We ran RPBE//rev-vdW-DF2 on the reaction Mo(CH2CHCH2)Cp(CO)2* + O* → MoCp(CO)2* + CH2CH(CH2)O* on Mo(110) (remark: only an estimate, as no saddle converged) and found that its energy barrier measured from the isolated adsorbed reactants is 1.36 eV.

We ran PBE0-D3(BJ)//ωB97X-D3(BJ) on the gas-phase ion-pair formation e⁻ + ReH2 → ReH⁺ + H⁻ + e⁻ (remark: not checked against measurements; a ground state's spin is unsure) and found that its E_th (thermochemical, 0 K) is 9.39 eV.